We ran PBE+D3(BJ) on Ti₂Sn₃S₁₀ [#12] (under uniaxial strain of +1.5% in the [010] direction) and found that its distance from S to its farthest first-shell neighbor is 2.622 Å and its mean transverse normal strain is -0.401 %.
When Sc₂PbS₄ [#62] (-1.2% isotropic strain within the (001) plane) is calculated with DFT-PBEsol, the distance from S to its farthest first-shell neighbor is 2.600 Å and the strain along the (001) plane normal is 1.008 %.
When Na5LiS6 [Amm2] (+2.4% biaxial strain in the (010) plane) is calculated with DFT-PBEsol, the distance from S to its farthest first-shell neighbor is 2.166 Å and the strain along the (010) plane normal is -1.480 %.
We ran DFT-PBE on Cd₇S₃Se₂Te₂ [#44] and found that its distance from S to its farthest first-shell neighbor is 2.616 Å.
We ran rev-vdW-DF2 on Ge₂SSe [#26] (+3% isotropic strain within the (001) plane) and found that its distance from S to its farthest first-shell neighbor is 2.519 Å and its strain along the (001) plane normal is -1.407 %.
We ran r2SCAN+D3(BJ) on MoReS₄ [#6] (under uniaxial strain of -1% in the [100] direction) and found that its distance from S to its farthest first-shell neighbor is 2.439 Å and its mean transverse normal strain is 0.261 %.
We ran DFT-PBE on discandium trisulfide [#12] (under uniaxial strain of -0.5% in the [010] direction) and found that its distance from S to its farthest first-shell neighbor is 2.649 Å and its mean transverse normal strain is 0.110 %.
When PdSeS [#29] (+3% isotropic strain within the (010) plane) is calculated with rev-vdW-DF2, the distance from S to its farthest first-shell neighbor is 2.427 Å and the strain along the (010) plane normal is -9.018 %.
When BaAg2SnS4 [I222] is calculated with DFT-PBE, the distance from S to its farthest first-shell neighbor is 2.454 Å.
We ran DFT-PBEsol on Pb₂SnS₂Se [#44] (-3% isotropic strain within the (001) plane) and found that its distance from S to its farthest first-shell neighbor is 2.961 Å and its strain along the (001) plane normal is 2.389 %.
When TaPt₄S₁₀ [#12] (-3% isotropic strain within the (100) plane) is calculated with PBE+D3(BJ), the distance from S to its farthest first-shell neighbor is 2.476 Å and the strain along the (100) plane normal is 2.984 %.
We ran DFT-PBEsol on lautite (CuAsS) and found that its distance from S to its farthest first-shell neighbor is 2.281 Å.
We ran PBE+D3(BJ) on TaMo₃S₈ [#44] and found that its distance from S to its farthest first-shell neighbor is 2.441 Å.
When Ag6GeCrS8 [Pm] (+2% biaxial strain in the (010) plane) is calculated with DFT-PBEsol, the distance from S to its farthest first-shell neighbor is 2.514 Å and the strain along the (010) plane normal is -2.849 %.
We ran DFT-PBEsol on manganese disulphide [#58] (under uniaxial strain of -1.5% in the [100] direction) and found that its distance from S to its farthest first-shell neighbor is 2.304 Å and its mean transverse normal strain is 0.417 %.
When Nb2WMoS8 [Pmm2] (+3% uniaxial strain along [100]) is calculated with PBE+D3(BJ), the distance from S to its farthest first-shell neighbor is 2.461 Å and the mean transverse normal strain is -0.556 %.
We ran PBE+D3(BJ) on Sn2S3Se [Pmc21] (+2.4% uniaxial strain along [010]) and found that its distance from S to its farthest first-shell neighbor is 2.635 Å and its mean transverse normal strain is -0.642 %.
When TaIrS₄ [#31] (+1.6% isotropic strain within the (001) plane) is calculated with PBE+D3(BJ), the distance from S to its farthest first-shell neighbor is 2.614 Å and the strain along the (001) plane normal is -1.152 %.
We ran PBE+D3(BJ) on WMo3S8 [Imm2] (-1.5% uniaxial strain along [100]) and found that its distance from S to its farthest first-shell neighbor is 2.410 Å and its mean transverse normal strain is 0.262 %.
When SnGeS₂ [#31] (pressure: 4 GPa) is calculated with rVV10, the distance from S to its farthest first-shell neighbor is 2.670 Å and the ΔV/V_0 is -9.218 %.
When BiSbSTe₂ [#8] (-0.8% isotropic strain within the (100) plane) is calculated with PBE+D3(BJ), the distance from S to its farthest first-shell neighbor is 3.055 Å and the strain along the (100) plane normal is 0.892 %.
We ran DFT-PBEsol on HfSnS₄ [#65] and found that its distance from S to its farthest first-shell neighbor is 2.634 Å.
We ran DFT-r2SCAN on Ti₅S₈ [#12] (+2.4% isotropic strain within the (001) plane) and found that its distance from S to its farthest first-shell neighbor is 2.534 Å and its strain along the (001) plane normal is -1.089 %.
When HfPtS₄ [#10] (+1% isotropic strain within the (100) plane) is calculated with PBE+D3(BJ), the distance from S to its farthest first-shell neighbor is 2.549 Å and the strain along the (100) plane normal is -0.885 %.
When SiSI2 [C2/m] (-1.5% uniaxial strain along [010]) is calculated with rVV10, the distance from S to its farthest first-shell neighbor is 2.072 Å and the mean transverse normal strain is 0.772 %.
We ran DFT (LDA) on BaSnS₂ [#14] (+3% isotropic strain within the (010) plane) and found that its distance from S to its farthest first-shell neighbor is 2.622 Å and its strain along the (010) plane normal is -1.871 %.
When BaVO₂S [#25] is calculated with DFT-PBEsol, the distance from S to its farthest first-shell neighbor is 2.342 Å.
We ran r2SCAN+D3(BJ) on Mo₂SSe₃ [#31] (-2.4% isotropic strain within the (001) plane) and found that its distance from S to its farthest first-shell neighbor is 2.390 Å and its strain along the (001) plane normal is 1.125 %.
We ran r2SCAN+D3(BJ) on Ga₈Se₅S₃ [#8] (-3.6% isotropic strain within the (100) plane) and found that its distance from S to its farthest first-shell neighbor is 2.312 Å and its strain along the (100) plane normal is 2.122 %.
When AlTaS₄ [#65] is calculated with DFT-PBEsol, the distance from S to its farthest first-shell neighbor is 2.533 Å.
When KCrAs₂S₇ [#5] (+2.4% isotropic strain within the (001) plane) is calculated with DFT-PBEsol, the distance from S to its farthest first-shell neighbor is 2.404 Å and the strain along the (001) plane normal is -1.406 %.
When W₂Mo₂SSe₇ [#6] (+4.5% isotropic strain within the (001) plane) is calculated with r2SCAN+D3(BJ), the distance from S to its farthest first-shell neighbor is 2.453 Å and the strain along the (001) plane normal is -1.807 %.